1. triclinic FeV2(PO4)3 (P-1): r2SCAN+U mean Bader basin volume (Fe) 11.1 Å³, mean Bader basin volume (V) 7.3 Å³, mean Bader basin volume (P) 2.8 Å³, mean Bader basin volume (O) 15.0 Å³
2. monoclinic LaY7O12 (C2/c): r2SCAN elastic constant (C46) 0.2 GPa
3. GaZrMoO6 (P42nm): r2SCAN+U mean electron effective mass 8.80 electron masses
4. monoclinic V2Se3 (C2/m): r2SCAN+rVV10 hole mass (along b) 1.9 m_e, hole mass (at 6° from c) 3.5 m_e, hole mass (at 6° from the normal to the bc plane) 4.4 m_e
5. tetragonal WNi12Al3 (P4/mmm): r2SCAN formation energy -0.3 eV per atom
6. HfTiON2 (I4mm): r2SCAN gap slope with pressure 3.3 meV/GPa, calculated gap slope with log volume -0.57 eV, calculated least direct gap slope with log volume -0.71 eV, hydrostatic bulk modulus 170 GPa
7. tetragonal ScTi2Pd9 (P4/mmm): r2SCAN mean Bader charge (Sc) 1.66 e, mean Bader charge (Ti) 1.59 e, mean Bader charge (Pd) -0.54 e
8. monoclinic CoRh5 (P2/m): r2SCAN mean Bader basin volume (Co) 10.4 Å³, mean Bader basin volume (Rh) 14.0 Å³
9. tetragonal Ti4RhPd3 (P4/mmm): r2SCAN states at the Fermi level 0.85 per eV per atom
10. trigonal Li2PuF6 (P-31m): r2SCAN+U formation energy -3.6 eV per atom
11. WIr2 (Cmcm): r2SCAN resistivity times mean free path along worst axis 17.1 ×10⁻¹⁶ Ω m²
12. triclinic BaCu2SnSe3S (P1): r2SCAN+rVV10 gap slope with pressure 66.7 meV/GPa, calculated gap slope with log volume -2.35 eV, calculated least direct gap slope with log volume -2.35 eV, hydrostatic bulk modulus 35.3 GPa
13. La5GeSi2 (I4/mcm): r2SCAN mean Bader charge (La) 1.04 e, mean Bader charge (Ge) -1.96 e, mean Bader charge (Si) -1.62 e
14. tetragonal Tl3Mn2Cl7 (I4/mmm): r2SCAN+U+rVV10 net magnetic moment 0.0 μB per atom
15. tetragonal La4SnSb2Te (I-4m2): r2SCAN+rVV10 interband ε2 (0.5 eV) 30, interband ε2 (0.75 eV) 17, interband ε2 (1 eV) 12, interband ε2 (1.25 eV) 11, interband ε2 (1.5 eV) 10, interband ε2 (2 eV) 9.7
16. orthorhombic MgPt2In3 (Pmc21): r2SCAN states at the Fermi level 0.25 per eV per atom